DFT-r2SCAN predicts that VSTe in I2_12_12_1 has a density of states within about 0.2 eV of the Fermi level of 0.559 states/eV per atom, a spin polarisation near the Fermi level of 99.98 % and a largest spin moment on one atom of 1.489 μB.
GAM gives BaMg2Pd in Cmcm (remark: doubtful: the k-mesh, or the interpolation on it, may be too coarse) a density of states within about 0.2 eV of the Fermi level of 0.631 states/eV per atom.